First-principles data

When CuAu-type PtNi is calculated with r²SCAN, the r2SCAN saturation magnetization μ_0M_s is 0.58 T, the magnetic anisotropy field μ₀H_K calculated self-consistently with r²SCAN is 14.1 T, the upper bound on (BH)_max from self-consistent r2SCAN is 67 kJ/m³ and the magnetic hardness parameter κ (self-consistent r2SCAN) is 3.49. When GaMnB [Cmcm] is calculated with r²SCAN, the maximum local moment m<sub>max</sub> is 2.81 μ_B, the net magnetization is 0.00 T, the unsigned degree of spin polarisation at E<sub>F</sub> is 0.00 % and the FM stabilisation energy against the most favourable competing order is -118 meV per magnetic atom.